First-principles data

We ran DFT (r2SCAN) on the (11-20) surface of Lu2Co12P7 [P-6] and found that its specific surface energy is 2.23 J/m².
When In3GaO6 [No. 206] is calculated with r2SCAN+rVV10, the bulk modulus B is 182 GPa.
When Cu2In2SiS6 [No. 9] is calculated with DFT (r2SCAN), the formation energy is -0.63 eV atom⁻¹.
We ran r2SCAN, from the optical spectrum on Zr2Fe3Si [No. 194] and found that its plasma frequency of the Drude term is 2.83 eV.
We ran DFT (r2SCAN) on the (101) surface of kesterite-type Cu2MgSnSe4 and found that its specific surface energy is 0.44 J/m².
As measured, DyCl3 (Cmcm) has a formation enthalpy of -977 kJ/mol (γ, PuBr3 type, 298 K). We ran r2SCAN+rVV10 on DyCl3 [Cmcm] and found that its formation energy is -2.72 eV atom⁻¹.
When the (100) surface of PdAg7 [Fm-3m] is calculated with DFT (r2SCAN), the specific surface energy is 1.09 J/m².
We ran DFT (r2SCAN) on W2MnB2 [No. 127] and found that its computed band gap is 0.00 eV.
When the (001) surface of double perovskite Sr2LuBiO6 is calculated with DFT (r2SCAN), the specific surface energy is 1.17 J/m².
We ran hybrid DFT (HSE06) on luzonite Ga3AlAs4 and found that its formation energy is -0.49 eV atom⁻¹.
We ran DFT (r2SCAN) on Sr3Si2As4 [No. 15] and found that its crystal density is 4.21 g/cm³, its energy above the lowest-energy combination of other phases is -55 meV atom⁻¹ and its energy of cohesion is 3.92 eV atom⁻¹.
Experimentally, WO3 (phase not stated) has an electronic permittivity of 5 (298 K, evaporated film). When WO3 [No. 14] is calculated with DFT (r2SCAN), the r2SCAN-calculated ε_inf is 5.60.
We ran DFT (r2SCAN) on ZrTaPt6 [No. 194] and found that its volume is 15.9 Å³ per atom.
Experiment gives BeO (P63mc) a thermal conductivity of 250 W/(m K) (substrate). When β-BeO is calculated with Boltzmann equation in r2SCAN, the wave-like tunneling fraction of the lattice thermal conductivity at 300 K from the Boltzmann transport equation with r2SCAN is 0.16 %, the lattice thermal conductivity anisotropy ratio κ_max/κ_min at 300 K (BTE, r2SCAN) is 1.85, the lattice contribution to the thermal conductivity along the least conducting axis at 300 K, calculated by solving the BTE with the r²SCAN functional is 160.73 W m⁻¹ K⁻¹, the average frequency-normalised phonon linewidth at 300 K (Boltzmann transport, r2SCAN) is 0.28 %, the lattice thermal conductivity (κxx + κyy + κzz)/3 at 300 K (r2SCAN, BTE) is 206.06 W m⁻¹ K⁻¹ and the r2SCAN orientationally averaged lattice thermal conductivity κ_lat for 20 nm grains at 300 K is 36.8 W m⁻¹ K⁻¹.
We ran r2SCAN+rVV10 on the (001) surface of In2GeSe [No. 122] and found that its specific surface energy is 0.75 J/m².
When Rb2W2O7 [No. 14] is calculated with r2SCANh, the magnetization M is 0.00 Bohr magnetons per atom.